Simulation summary

Task: estimate the PW6B95-D3(BJ)//ωB97X-D3(BJ) result for the gas-phase reaction Hf(MeCp)2(CH3)2 + cyclo[OSiH2OSiH2] → Hf(OSiH2OSiH2(cyclo[C(CH3)CHCHCHCH]))(MeCp)(CH3)2 (second reactant: a molecular model of a siloxane ring of two Si; surface modeled: silica) (remark: not checked against measurements; part of the path wasn't followed, so the barrier may be higher).
Answer: activation enthalpy at 298 K (from separated reactants, singlet path) 79.8 kJ/mol

Q: What does CCSD(T)//ωB97X-D3(BJ) give for RhCl(PF3) + PH3 → RhH(PH2)Cl(PF3) (gas phase, oxidative addition) (remark: the same calculation in ωB97M-V missed its lab check on activation energies; its basis overbinds saddles with such heavy atoms, so the barrier is probably too low)?
A: The activation enthalpy at 298 K (from separated reactants, triplet path) is -38.4 kJ/mol.

Task: estimate the ωB97M-V//ωB97X-D3(BJ) result for the gas-phase reaction Ta(CH3O)3(OH)2 + H2O → Ta(CH3O)2(OH)3 + CH3OH (remark: this method missed its lab check on activation energies; the saddle lies below the separated products).
Answer: activation enthalpy at 298 K (from separated reactants, singlet path) -16.8 kJ/mol

Task: estimate the r2SCAN-D4//ωB97X-D3(BJ) result for the gas-phase protolysis SiF4 + CH3CH(CH3)OH → SiF3OCH(CH3)2 + HF (remark: the same calculation in ωB97M-V missed its lab check on activation energies).
Answer: activation enthalpy at 298 K (from separated reactants, singlet path) 57.8 kJ/mol